[hybrid DFT (HSE06)] rutile TiO2 in P42/mnm, Tc on Ti's site, charge +1, spin 1, about C2 symmetry, nucleus: Ti with 6 O at 1.93 to 1.99 Å, 3.58 Å from the atom with the most spin, mean of 2 alike (remark: hardly checked against measurements for such a metal): ⁴⁷Ti hyperfine matrix eigenvalue with the smallest absolute value = -0.82 MHz, ⁴⁷Ti hyperfine matrix eigenvalue with the second-largest absolute value = -0.96 MHz, ⁴⁷Ti principal hyperfine coupling constant (largest in magnitude) = -1.54 MHz, core-polarization (CP) term of the ⁴⁷Ti contact hyperfine interaction = 0.32 MHz